{"formula": "TaIr3(110) (Pm-3m)/ZnTe(110) (F-43m) interface, coincidence cell 2", "xc": "r2SCAN+rVV10", "remark": "this method failed a lab check: work of separation", "separation work [J m⁻²]": 2.23}
{"formula": "P-6m2 WC(10-11) on Im-3m Nb(110), fit 2", "xc": "r2SCAN+rVV10", "separation work [J m⁻²]": 5.05, "smallest cross-interface atomic separation [angstrom]": 2.29, "ΔΦ (WC relative to Nb) [eV]": -0.473}
{"formula": "Ni(001) coating on CaWO4(001) (scheelite type)", "xc": "r2SCAN+rVV10", "remark": "this method failed a lab check: a work of adhesion's change between two substrates", "ideal work of separation (W_sep) [J m⁻²]": 1.21, "adhesion energy Wad (capped at twice the metal's surface energy) [J m⁻²]": 1.21, "Young contact angle θY [deg]": 126}
{"formula": "Bi2Sn2O7(110) (Fd-3m)/Ba2TiO4(10-1) (P2_1/c) interface", "xc": "r2SCAN+rVV10", "separation work [J m⁻²]": 0.827, "smallest cross-interface atomic separation [angstrom]": 2.02, "interfacial dipole shift [eV]": 0.845}
{"formula": "SrTe(100) (Fm-3m)/HfZrO4(001) (P2_1) [ferroelectric hafnia (100)] interface", "xc": "r2SCAN+rVV10", "separation work [J m⁻²]": 0.780, "smallest cross-interface atomic separation [angstrom]": 2.39, "interfacial dipole shift [eV]": -0.745}
{"formula": "VN(100) (Fm-3m)/NbPd3(001) (I4/mmm) interface", "xc": "r2SCAN+rVV10", "separation work [J m⁻²]": 3.01, "smallest cross-interface atomic separation [angstrom]": 2.08, "ΔΦ (VN relative to NbPd3) [eV]": -1.03}
{"formula": "Pm-3m LaB6(111) on Fm-3m PtIn2(111)", "xc": "r2SCAN+rVV10", "separation work [J m⁻²]": 1.16, "smallest cross-interface atomic separation [angstrom]": 2.32, "ΔΦ (LaB6 relative to PtIn2) [eV]": -0.488}
{"formula": "MgO(100) (Fm-3m)/CaO(100) (Fm-3m) interface", "xc": "r2SCAN+rVV10", "separation work [J m⁻²]": 0.487, "smallest cross-interface atomic separation [angstrom]": 2.24, "interfacial dipole shift [eV]": 0.451}
{"formula": "P63mc ZnO(10-10) on Pnma Ca2GeO4(100)", "xc": "r2SCAN+rVV10", "separation work [J m⁻²]": 1.62, "smallest cross-interface atomic separation [angstrom]": 2.02, "interfacial dipole shift [eV]": 2.11}
{"formula": "CaF2(111) (Fm-3m)/Li2O(111) (Fm-3m) interface", "xc": "r2SCAN+rVV10", "separation work [J m⁻²]": 0.271, "smallest cross-interface atomic separation [angstrom]": 2.18, "interfacial dipole shift [eV]": 0.0120}
{"formula": "Fm-3m RbF(100) on I-42d CuInSe2(110)", "xc": "r2SCAN+rVV10", "separation work [J m⁻²]": 0.327, "smallest cross-interface atomic separation [angstrom]": 2.09, "interfacial dipole shift [eV]": -1.62}
{"formula": "P63/mcm Hf5Si3(10-10) on Fm-3m NaCl(110)", "xc": "r2SCAN+rVV10", "remark": "this method failed a lab check: work of separation", "separation work [J m⁻²]": 0.872}
{"formula": "BiF3(100) (Pnma)/InP(111)B (F-43m) interface", "xc": "r2SCAN+rVV10", "separation work [J m⁻²]": 1.02, "smallest cross-interface atomic separation [angstrom]": 2.12, "interfacial dipole shift [eV]": -0.627}
{"formula": "VN(100) (Fm-3m)/ZnSe(110) (F-43m) interface, coincidence cell 2", "xc": "r2SCAN+rVV10", "remark": "this method failed a lab check: work of separation", "separation work [J m⁻²]": 0.518}
{"formula": "R-3c TeO3(12-32) on R3c Ag3AsSe3(11-20)", "xc": "r2SCAN+rVV10", "separation work [J m⁻²]": 1.07, "smallest cross-interface atomic separation [angstrom]": 2.19, "interfacial dipole shift [eV]": 1.83}
{"formula": "CaF2(111) (Fm-3m)/YCuS2(001) (Pnma) interface", "xc": "r2SCAN+rVV10", "separation work [J m⁻²]": 0.360, "smallest cross-interface atomic separation [angstrom]": 2.05, "interfacial dipole shift [eV]": -0.284}
{"formula": "Lu(10-10) (P6_3/mmc)/Zr2InN(10-10) (P6_3/mmc) interface", "xc": "r2SCAN+rVV10", "separation work [J m⁻²]": 1.92, "smallest cross-interface atomic separation [angstrom]": 2.39, "ΔΦ (Lu relative to Zr2InN) [eV]": -0.171}
{"formula": "NbN(10-10) (P-6m2)/Ga2O3(100) (C2/m) interface", "xc": "r2SCAN+rVV10", "remark": "this method failed a lab check: work of separation", "separation work [J m⁻²]": 2.27}
{"formula": "Au(111) (Fm-3m)/MoSe2(0001) (P6_3/mmc) interface", "xc": "r2SCAN+rVV10", "remark": "this method failed a lab check: work of separation", "separation work [J m⁻²]": 0.704}
{"formula": "F-43m BeTe(100) on Ibam SiS2(010)", "xc": "r2SCAN+rVV10", "separation work [J m⁻²]": 0.374, "smallest cross-interface atomic separation [angstrom]": 2.22, "interfacial dipole shift [eV]": 2.27}
{"formula": "NbRu(101) (P4/mmm)/AlP(110) (F-43m) interface", "xc": "r2SCAN+rVV10", "remark": "this method failed a lab check: work of separation", "separation work [J m⁻²]": 2.80}
{"formula": "P42/mnm MoO2(100) on I41/amd YSi2(001)", "xc": "r2SCAN+rVV10", "separation work [J m⁻²]": 1.95, "smallest cross-interface atomic separation [angstrom]": 1.64, "ΔΦ (MoO2 relative to YSi2) [eV]": 1.69}
{"formula": "CsCl(100) (Pm-3m)/Pb2OClF(010) (Cmme) interface", "xc": "r2SCAN+rVV10", "separation work [J m⁻²]": 0.862, "smallest cross-interface atomic separation [angstrom]": 3.18, "interfacial dipole shift [eV]": 0.140}
{"formula": "Ar(100) (Fm-3m)/RbAlF4(001) (P4/mbm) interface", "xc": "r2SCAN+rVV10", "separation work [J m⁻²]": 0.0632, "smallest cross-interface atomic separation [angstrom]": 3.88, "interfacial dipole shift [eV]": -0.0160}
{"formula": "ScSe(100) (Fm-3m)/NdHg(100) (Pm-3m) interface", "xc": "r2SCAN+rVV10", "separation work [J m⁻²]": 1.67, "smallest cross-interface atomic separation [angstrom]": 2.88, "ΔΦ (ScSe relative to NdHg) [eV]": -0.133}
{"formula": "Fm-3m NaCl(110) on R-3 Zn2SiO4(11-20)", "xc": "r2SCAN+rVV10", "separation work [J m⁻²]": 0.779, "smallest cross-interface atomic separation [angstrom]": 2.15, "interfacial dipole shift [eV]": -2.19}
{"formula": "NaF(100) (Fm-3m)/BaZrN2(001) (P4/nmm) interface", "xc": "r2SCAN+rVV10", "separation work [J m⁻²]": 0.406, "smallest cross-interface atomic separation [angstrom]": 2.64, "interfacial dipole shift [eV]": 0.000472}
{"formula": "Pbcn W2C(010) on R-3 Mo3Te4(10-11)", "xc": "r2SCAN+rVV10", "separation work [J m⁻²]": 2.24, "smallest cross-interface atomic separation [angstrom]": 2.73, "ΔΦ (W2C relative to Mo3Te4) [eV]": -0.437}
{"formula": "Pm-3m HoHg(100) on Fm-3m MgO(100)", "xc": "r2SCAN+rVV10", "remark": "this method failed a lab check: work of separation", "separation work [J m⁻²]": 0.815}
{"formula": "CoSn2(100) (I4/mcm)/ZnO(10-10) (P6_3mc) interface", "xc": "r2SCAN+rVV10", "remark": "this method failed a lab check: work of separation", "separation work [J m⁻²]": 0.957}
{"formula": "Ta(110) coating on TiAl-terminated Ti3AlC(001) (antiperovskite type)", "xc": "r2SCAN+rVV10", "ideal work of separation (W_sep) [J m⁻²]": 3.47, "adhesion energy Wad (capped at twice the metal's surface energy) [J m⁻²]": 3.47, "Young contact angle θY [deg]": 77.7, "film–substrate separation [angstrom]": 2.31}
{"formula": "BaSe(100) (Fm-3m)/MnF2(100) (P4_2/mnm) interface, coincidence cell 2", "xc": "r2SCAN+rVV10", "separation work [J m⁻²]": 0.533, "smallest cross-interface atomic separation [angstrom]": 2.69, "interfacial dipole shift [eV]": -1.33}